hydroxylated α-cristobalite SiO2(101) (single silanols, 4.9 OH/nm²), band of the Si-O stretch of OH bonded to Si (mixed with the motion of the slab's own bonds; 3 modes per cell) at the reacting site after the step O-HfCl3* + O → O-HfOCl2* + Cl (earlier: HfCl4 binds at O-H and loses Cl as HCl), 1.6 nm² per periodic cell
functional: r2SCAN+rVV10
remark: such values missed their lab check in r2SCAN+rVV10; the product may have lower forms
lowest harmonic normal-mode frequency within the band: 978 1/cm
harmonic vibrational frequency of the band's highest mode: 999 1/cm